{"compound": "beta-AgI", "space_group": "P63mc", "method": "DFT-PBE", "lowest optical phonon at the zone centre (negative if imaginary) [cm⁻¹]": 21.17, "mean electronic relative permittivity": 5.049, "long-wavelength refractive index (mean over directions)": 2.247, "measured": "electronic permittivity = 4.2 (β (wurtzite)), refractive index = 2.22 (wurtzite)"}
{"compound": "InGaTe2", "space_group": "I222", "system": "-3% biaxial strain in the (001) plane", "method": "PET-MAD-S 1.6 (machine-learned potential)", "lowest optical phonon at the zone centre (negative if imaginary) [cm⁻¹]": -44.61}
{"compound": "MoSSe", "system": "sheet, +2% biaxial strain in its plane", "method": "DFT-PBEsol", "lowest optical phonon at the zone centre (negative if imaginary) [cm⁻¹]": 203.6}
{"compound": "NbHf2O6", "space_group": "P-3m1, #164", "method": "SevenNet-l3i5 (machine-learned potential)", "lowest optical phonon at the zone centre (negative if imaginary) [cm⁻¹]": 72.39}
{"compound": "MgCaAsI", "space_group": "Pmm2, #25", "system": "(001) plane strained biaxially by +3%, remaining dimensions unchanged", "method": "PET-OMat-S+D3(BJ) (machine-learned potential)", "lowest optical phonon at the zone centre (negative if imaginary) [cm⁻¹]": 47.08}
{"compound": "Hf3N4", "space_group": "Fd-3m", "method": "DFT-PBEsol", "lowest optical phonon at the zone centre (negative if imaginary) [cm⁻¹]": 66.93, "birefringence (extraordinary less ordinary index)": 0.000}
{"compound": "SnTi3", "space_group": "Pm-3m, #221", "method": "DFT-PBEsol", "lowest optical phonon at the zone centre (negative if imaginary) [cm⁻¹]": 153.2}
{"compound": "hafnium silicon selenide", "space_group": "P4/nmm, #129", "system": "(001) biaxial strain, ε = -1%", "method": "DFT-PBEsol", "lowest optical phonon at the zone centre (negative if imaginary) [cm⁻¹]": 96.41}
{"compound": "Ru2LaSi2", "space_group": "I4/mmm, #139", "method": "DFT-PBE", "lowest optical phonon at the zone centre (negative if imaginary) [cm⁻¹]": 118.8}
{"compound": "Mo2Nb3ZrC3", "space_group": "P3m1, #156", "method": "PET-OMat-S (machine-learned potential)", "lowest optical phonon at the zone centre (negative if imaginary) [cm⁻¹]": 45.94}
{"compound": "bismuth antimonide", "space_group": "R3m, #160", "system": "under uniaxial strain of +4.5% in the [0001] direction, other dimensions fixed", "method": "DFT-PBEsol", "lowest optical phonon at the zone centre (negative if imaginary) [cm⁻¹]": 96.12}
{"compound": "δ′-niobium nitride", "space_group": "P63/mmc, #194", "system": "under uniaxial strain of +3% in the [0001] direction, other dimensions fixed", "method": "DFT-PBE", "lowest optical phonon at the zone centre (negative if imaginary) [cm⁻¹]": 159.7}
{"compound": "CoAgCu6", "space_group": "P4/mmm", "method": "EAM (force field)", "lowest optical phonon at the zone centre (negative if imaginary) [cm⁻¹]": 84.06}
{"compound": "germanium selenide", "system": "two-dimensional crystal", "method": "DFT-PBE", "lowest optical phonon at the zone centre (negative if imaginary) [cm⁻¹]": 73.76}
{"compound": "CuAuTl2O2", "space_group": "C2/m, #12", "method": "DFT (r2SCAN)", "lowest optical phonon at the zone centre (negative if imaginary) [cm⁻¹]": 43.87}
{"compound": "HgZnTe2", "space_group": "P63mc", "method": "MACE-MPA-0 (machine-learned potential)", "lowest optical phonon at the zone centre (negative if imaginary) [cm⁻¹]": 22.00}